DFT results

1. Rb4Ta3NbO12 [Im-3m]: SevenNet-0 (machine-learned potential) lowest ω_opt(Γ) (< 0 if imaginary) -177.4 1/cm
2. Ag1 In2 Sn1 Sr1 [I4mm]: SevenNet-0 (machine-learned potential) lowest ω_opt(Γ) (< 0 if imaginary) 34.28 1/cm
3. In1 N6 Sc1 W2 [Pm], -3% biaxial strain in the (100) plane: hybrid DFT (HSE06) lowest ω_opt(Γ) (< 0 if imaginary) 60.82 1/cm
4. TaNbRu4Ir2 [I4/mmm], on the lattice of TaNbRu4Ni2: SevenNet-0 (machine-learned potential) lowest ω_opt(Γ) (< 0 if imaginary) 70.72 1/cm
5. Mn1 Pt1 Rh1 Sn1 [F-43m]: hybrid DFT (HSE06) lowest ω_opt(Γ) (< 0 if imaginary) 116.7 1/cm
6. Cs1 Cu1 F5 [C2/m], on the lattice of CsAgF5: hybrid DFT (HSE06) lowest ω_opt(Γ) (< 0 if imaginary) 24.79 1/cm
7. ilmenite CdSnO3 [R-3], -0.75% uniaxial strain along [11-20]: DFT-PBEsol lowest ω_opt(Γ) (< 0 if imaginary) 102.9 1/cm
8. Au1 In1 Sc2 [P4/mmm], at 2 GPa: DFT (r2SCAN) lowest ω_opt(Γ) (< 0 if imaginary) 74.02 1/cm
9. Hg1 I3 P1 Zn2 [Pm]: PET-OMAD-S (machine-learned potential) lowest ω_opt(Γ) (< 0 if imaginary) 27.76 1/cm
10. SrAsH [P21/m], -1.6% biaxial strain in the (010) plane: DFT-PBEsol lowest ω_opt(Γ) (< 0 if imaginary) 60.96 1/cm
11. NiAu4Cd [P4/mmm]: DFT-PBEsol lowest ω_opt(Γ) (< 0 if imaginary) 52.61 1/cm
12. Bi2 O7 Si2 [C2/m], at 6 GPa: DFT-PBEsol lowest ω_opt(Γ) (< 0 if imaginary) 60.46 1/cm, relative permittivity εr (electronic contribution, averaged over directions) 4.371, directionally averaged long-wavelength refractive index 2.091
13. Ga1 Li3 [Fm-3m], -3.6% biaxial strain in the (110) plane, other dimensions held: PET-OMat-S (machine-learned potential) lowest ω_opt(Γ) (< 0 if imaginary) 213.5 1/cm
14. F6 I1 K1 [R-3]: DFT-PBEsol lowest ω_opt(Γ) (< 0 if imaginary) -41.51 1/cm, relative permittivity εr (electronic contribution, averaged over directions) 2.379, directionally averaged long-wavelength refractive index 1.542, refractive index difference ne − no 0.031
15. Al2 Ca1 O4 [P2_1/m], +2.4% uniaxial strain along [100], other dimensions held: DFT (r2SCAN) lowest ω_opt(Γ) (< 0 if imaginary) 143.6 1/cm, relative permittivity εr (electronic contribution, averaged over directions) 3.096, directionally averaged long-wavelength refractive index 1.760; vs experiment: unstrained Al2 Ca1 O4 (P21/c): refractive index 1.643 (at 589 nm, single value)
16. As1 B2 Sb1 [R3m]: DFT-PBEsol lowest ω_opt(Γ) (< 0 if imaginary) 110.1 1/cm, Tr(κL)/3 at 300 K 288.9 W/m·K, phonon thermal conductivity perpendicular to the c-axis at 300 K 338.0 W/m·K, κL,c(300 K) 190.6 W/m·K, average κL at 300 K (isotopically pure) 364.6 W/m·K
17. O4 S1 Zn1 [I-4]: DFT-PBEsol lowest ω_opt(Γ) (< 0 if imaginary) 99.88 1/cm
18. As1 Sc2 Te1 [P6_3/mmc], -3% biaxial strain in the (0001) plane: DFT-PBEsol lowest ω_opt(Γ) (< 0 if imaginary) 83.99 1/cm
19. As1 Ba1 O6 Ru1 [P312]: DFT-PBEsol (remark: not the ground state) lowest ω_opt(Γ) (< 0 if imaginary) 92.28 1/cm
20. Al1 B2 [P6/mmm], +1% uniaxial strain along [0001], other dimensions held: HISS lowest ω_opt(Γ) (< 0 if imaginary) 304.3 1/cm
21. Hf1 Zn2 Zr1 [P4/mmm]: hybrid DFT (HSE06) lowest ω_opt(Γ) (< 0 if imaginary) 114.3 1/cm
22. C1 S1 Sc1 Y1 [P-6m2]: hybrid DFT (HSE06) lowest ω_opt(Γ) (< 0 if imaginary) 81.02 1/cm
23. BiCuO4 [Cmmm], -1% biaxial strain in the (001) plane: PET-OMat-S (machine-learned potential) lowest ω_opt(Γ) (< 0 if imaginary) 57.78 1/cm
24. Cr3 Mo1 Nb2 [R-3m], +1% biaxial strain in the (0001) plane, other dimensions held: DFT (r2SCAN) lowest ω_opt(Γ) (< 0 if imaginary) 155.5 1/cm
25. La2 Pd1 Te1 [R-3m]: PET-OMat-S (machine-learned potential) lowest ω_opt(Γ) (< 0 if imaginary) 60.95 1/cm
26. F6 Hf1 In1 Na1 [P312]: DFT (r2SCAN) lowest ω_opt(Γ) (< 0 if imaginary) 48.67 1/cm, relative permittivity εr (electronic contribution, averaged over directions) 2.332, directionally averaged long-wavelength refractive index 1.527, refractive index difference ne − no 0.017
27. Ca2MgY [P4mm]: PET-OMAD-S (machine-learned potential) lowest ω_opt(Γ) (< 0 if imaginary) 98.72 1/cm
28. La1 Mo2 N6 Y1 [Amm2]: DFT (r2SCAN) lowest ω_opt(Γ) (< 0 if imaginary) 85.81 1/cm, relative permittivity εr (electronic contribution, averaged over directions) 8.485, directionally averaged long-wavelength refractive index 2.913
29. WO3 [P-421m], -1.5% biaxial strain in the (001) plane: MACE-MPA-0 (machine-learned potential) lowest ω_opt(Γ) (< 0 if imaginary) -100.5 1/cm
30. Au2 Hf1 Ti1 [P4mm]: PET-OMat-S (machine-learned potential) lowest ω_opt(Γ) (< 0 if imaginary) 92.28 1/cm
31. CdHfO3 [R-3], +2.4% biaxial strain in the (10-10) plane, other dimensions held: DFT (r2SCAN) lowest ω_opt(Γ) (< 0 if imaginary) 92.50 1/cm
32. Ir1 Rb1 Te2 [P-3m1]: DFT-PBEsol lowest ω_opt(Γ) (< 0 if imaginary) 62.00 1/cm